Computed values

MACE-MPA-0 (machine-learned potential) gives tetragonal WMnAl [I4mm, No. 107] a C44 of 104.1 GPa, a ν (Hill average) of 0.332, a v<sub>L</sub> (polycrystal) of 5.133 km/s, a transverse acoustic velocity v<sub>T</sub> in polycrystalline form of 2.576 km/s and an elastic-constant Debye temperature T<sub>D</sub> of 360.2 K.
LAK predicts that 3R-NbSe2 [R3m] (+1% biaxial strain in the (0001) plane) has an average DOS within approximately ±0.2 eV of the Fermi level of 0.948 states/eV per atom and an average band velocity magnitude at E<sub>F</sub> of 2.229 10⁵ m/s.
r²SCAN gives InGaY4As6 [Cm] a density of 4.783 g/cm³, a mean NN distance of 2.658 Å, a cell length a of 14.60 Å, a unit-cell edge length b of 4.519 Å, a unit cell dimension c of 10.42 Å and an angle between the a and c axes of the conventional cell of 90.59 degrees.
TM predicts that hexagonal ZrV<sub>3</sub>B<sub>8</sub> [P6/mmm, No. 191] has a calculated electronic band gap of 0.00 eV.
OFR2 predicts that tetragonal BaRh<sub>2</sub>B<sub>2</sub> [I4/mmm, No. 139] (remark: doubtful: it includes the strain energy of another functional's geometry) has a formation energy from the elements of -0.56 eV/atom.
LDA predicts that A15 V<sub>3</sub>Ir (+3% uniaxial strain along [001]) has an average DOS within approximately ±0.2 eV of the Fermi level of 0.687 states/eV per atom, an E(ε) − E(0) of 14.80 meV atom⁻¹ and a uniaxial stress σ (positive in tension) of 11.58 GPa.
HSE06 gives orthorhombic Cd<sub>2</sub>SeTe [Pmmn, No. 59] a cell volume per atom of 25.8 Å^3/atom.
r²SCAN gives SrMgSi [Pnma] a calculated E<sub>g</sub> (direct) of 0.279 eV.